First-principles data

* K₂PdF₃I (Amm2): DFT (PBEsol) cell volume per atom 21 A^3/atom
* Fe₃CoPdMn (P3m1), at 5 GPa: DFT (PBEsol) magnetic moment per atom 1.9 μB per atom
* Pd7Al (I4/mmm): DFT (PBEsol) E_form -0.3 eV atom⁻¹
* SnPt₄S₃Se₇ (P3m1): GFN1-xTB (tight binding) mean density of states in a window of roughly ±0.4 eV centred on EF 0.436 states/eV per atom
* PtMo₂Te₃Se₃ (R3): r2SCAN+rVV10 calculated density 7.787 g/cm³, mean nearest-neighbour (NN) spacing 2.583 angstrom, a 6.341 angstrom, lattice parameter c 18.50 angstrom, mean distance d_avg of the 6 nearest atoms from the Mo site 2.659 angstrom
* Sc₄AsTe₃ (Cmmm): PET-OMAD-S (machine-learned potential) E_form -1.3 eV atom⁻¹
* TlGeTe₃ (P-31m): HSE06 hybrid DFT calculated VBM–CBM gap 0.0 eV
* Ba2Lu2Se5 (Ima2): DFT (PBEsol) cell volume per atom 32 A^3/atom
* hafnium molybdate (P-3m1): rVV10 (remark: doubtful: it relaxed to a cell whose proportions differ from the given one's by over 8%) cell volume per atom 16 A^3/atom
* MgTiPd2 (Cmmm): PET-MAD-S 1.6 (machine-learned potential) bulk elastic modulus 108 GPa
* BiSe2 (P-1), at 1 GPa: GAM average electron effective mass 0.14 m₀
* CH3Cl3Sn (Pnma), +2.4% shear strain between [001] and [010]: GLLB-SC hole effective mass (harmonic mean over directions) 1.555 m₀
* Pd₈Zn₃ (C2/m): r2SCAN meta-GGA mean density of states in a window of roughly ±0.4 eV centred on EF 0.721 states/eV per atom
* ThBi (P63/mmc): DFT (PBEsol) lowest zone-centre optic mode frequency (negative when imaginary) 80.41 1/cm
* Pd₈AuGe₂ (C2/m): HSE06 hybrid DFT (remark: doubtful: it includes the strain energy of another functional's geometry) E_form -0.5 eV atom⁻¹
* cerium fluorosulfide (P4/nmm): DFT-LDA calculated VBM–CBM gap 0.0 eV; vs lab value: optical gap = 2.3 eV (tetragonal, PbFCl type, diffuse reflectance)
* Pb₅SSe₃Te (I4mm): r2SCAN meta-GGA cell volume per atom 30 A^3/atom
* Nb₃Mn₈Zn (P3m1): DFT (PBEsol) a 4.705 angstrom, lattice parameter c 7.759 angstrom, calculated density 8.748 g/cm³, mean nearest-neighbour (NN) spacing 2.440 angstrom
* Mg₃Cd₂HgSe₆ (P3m1): PBEsol0 calculated VBM–CBM gap 2.2 eV
* Sc₂SSe₂ (R3m): rev-vdW-DF2 (remark: without LO-TO splitting) highest phonon wavenumber at q = 0 (without LO–TO splitting) 325 1/cm
* Pb₃Si₃N₈ (P-6), +1.6% biaxial strain in the (0001) plane: PET-MAD-S 1.6 (machine-learned potential) ΔE vs. the undeformed cell 4.490 meV/atom, half-trace of the in-plane stress tensor (compression negative) 3.213 GPa
* BeZn2SeTe2 (Imm2): HSE06 hybrid DFT calculated VBM–CBM gap 2.5 eV
* Al7P4As3 (R3m): DFT (PBEsol) E_form -0.5 eV atom⁻¹
* InGa₄P₃Bi₂ (R3m): DFT (PBEsol) cell volume per atom 26 A^3/atom